Calculated properties

formula & symmetry & functional & magnitude of C$_{Q}$(Ge) [MHz] & highest NQR transition frequency for Ge [MHz] \\
\hline
KAmGeS4 & P21 & r2SCAN+rVV10 & 12.7 & 2.04 \\